Crystal & Space group & Functional & Formation energy [eV per atom] \\
\hline
magnesium zinc beryllium sulfide (MgZnBeS$_3$) & Pmn2$_1$, No. 31 & r²SCAN+rVV10 & -1.25 \\
ScSiO$_3$ & P2$_1$/c, No. 14 & r2SCAN & -3.21 \\